Within r2SCAN+D3(BJ), C18H14N2O2Te2 in P21/c is found to have a mean Te-site bond distance (CN = 2) of 2.097 Å. Within HSE06+D3, C26H16Te2 in P21/c is found to have a mean Te-site bond distance (CN = 2) of 2.074 Å.